DFT results

DFT (PBEsol) gives the (11-20) surface of TiIr2RhAl4 (space group R-3m) (4.3 Å film) (remark: not the ground state) a maximum spin magnetic moment on a single atom of 0.000 μB. hybrid DFT (HSE06) predicts that a (0001)-cut slab of Fe-Co compound Fe2Co3 (parent-cubic {111} orientation, thickness of about 8 Å, with replacement of the outermost cobalt by nickel) has a maximum spin magnetic moment on a single atom of 3.309 μB.